Computed values

HSE06 predicts that Cr₂O₈SnTe [Cmmm] has a calculated bandgap of 2.8 eV.

HSE06 gives Ba₃BiO₆ [R3̄] a calculated bandgap of 0.3 eV.

r2SCAN+rVV10 predicts that Br₄Cl₃Cs₃Pb₂ [Imm2] has a calculated bandgap of 2.4 eV.

r2SCAN+rVV10 gives Ag6I5Cl [P3m1] a calculated bandgap of 1.6 eV.